Calculated properties

1. Ba2Au2SnAs (P-6m2): WC (remark: doubtful) N(E) within ~0.4 eV of EF 0.446 states/eV per atom
2. MgPt6Bi (P4/mmm): r²SCAN+D3(BJ) N(E) within ~0.4 eV of EF 0.492 states/eV per atom
3. HfPt9Zn2 (P4/mmm): rev-vdW-DF2 N(E) within ~0.4 eV of EF 0.690 states/eV per atom
4. RuCo5Cu2 (P-6m2): HSE12 (remark: doubtful: the cell isn't fully relaxed) N(E) within ~0.4 eV of EF 0.406 states/eV per atom, spin polarisation in the vicinity of the Fermi level -42.63 %, maximum local spin moment 2.227 μ_B
5. Nb4MoSSe9 (R3m), Sb_Se defect (site 8 of 9), 11.1% Sb: r²SCAN+D3(BJ) N(E) within ~0.4 eV of EF 0.374 states/eV per atom, spin polarisation in the vicinity of the Fermi level -26.56 %, maximum local spin moment 0.611 μ_B
6. Sr4Al2InPbBi8 (Pmm2): PBEsol N(E) within ~0.4 eV of EF 0.449 states/eV per atom
7. WAl4 (P1), Co_Al defect (site 5 of 7), 1 in 24: r2SCAN N(E) within ~0.4 eV of EF 0.387 states/eV per atom
8. Ta4NiAl (P4/mcc), Ga_Al defect, 1 in 4: r2SCAN N(E) within ~0.4 eV of EF 0.677 states/eV per atom
9. CuTi2Sb3 (P-4m2), As_Sb defect (5-fold site), 1 in 12: vdW-DF2 N(E) within ~0.4 eV of EF 0.717 states/eV per atom
10. Hf4RhAu (P4/mmm), neutral V_Hf defect (12-fold site), 24-atom cell: rev-vdW-DF2 N(E) within ~0.4 eV of EF 0.849 states/eV per atom
11. Hf4GaSnN2 (P-6m2): PBEsol N(E) within ~0.4 eV of EF 0.347 states/eV per atom
12. Co2Pt3Cu3 (R3m): PBEsol N(E) within ~0.4 eV of EF 0.946 states/eV per atom, spin polarisation in the vicinity of the Fermi level -38.56 %, maximum local spin moment 1.813 μ_B
13. Zr2VAl3 (R-3m), neutral antisite vanadium on the aluminum sublattice, 24-atom cell: PBEsol N(E) within ~0.4 eV of EF 0.930 states/eV per atom
14. ScTiPd2 (P4/mmm), neutral Ti_Sc defect, 32-atom cell: vdW-DF3-opt2 N(E) within ~0.4 eV of EF 1.209 states/eV per atom
15. IrO2 (P42/mnm): r²SCAN+rVV10 N(E) within ~0.4 eV of EF 0.458 states/eV per atom
16. Co7PdNi2 (P3m1): PBEsol N(E) within ~0.4 eV of EF 0.975 states/eV per atom, spin polarisation in the vicinity of the Fermi level -59.90 %, maximum local spin moment 1.754 μ_B